Calculated properties

Formula & System & Theory & Remark & ¹⁷O NMR quadrupolar coupling parameter C_Q [MHz] \\
\hline
InGaZnO$_{4}$ in a low-density amorphous state at 5.53 g/cm³ & O atom (bonded to 2 In and 1 Ga; 2.97 Å from the defect) at an O vacancy holding one H (charge +1; as H on metal; the missing O was bonded to 2 In and 1 Ga; nearest metals In at 2.1 Å, In at 2.2 Å, Ga at 2.9 Å, Zn at 3.8 Å and Zn at 4.1 Å) & LAK on r2SCAN geometries & such values missed their lab check; a learned potential made the glass & 4.41 \\